Calculated properties

crystal & case & functional & remark & result \\
\hline
amorphous TiO2 with 4.1 OH per 100 Å² of surface & reaction Ru(tmm)(CO)3 → Ru(tmm)(CO)2* + CO (Ru(tmm)(CO)3 = tricarbonyl(trimethylenemethane)ruthenium) at a full inhibitor layer of 3-hexyne (bound by hexyne + H* → C6H11*; 2.7 per nm²), less one molecule per cell,, A = 1.46 nm² per cell & ωB97M-V//r2SCAN+rVV10 & not checked against measurements; one patch of a glass that a learned potential made & reaction energy (from the separated reactants to the adsorbed products) 0.43 eV \\
AlH2Cl on Al-terminated γ-TiAl(110) & - & rev-vdW-DF2 & a bond is so stretched that an adsorbate may be little more than its pieces & shortest bond from adsorbate Al to surface Ti 2.64 Å; shortest bond from adsorbate Al to surface Al 2.77 Å; shortest bond from adsorbate H to surface Ti 1.83 Å; shortest bond from adsorbate H to surface Al 1.77 Å; Al-Cl bond length within the adsorbate 2.14 Å; Al-H bond length within the adsorbate 1.81 Å \\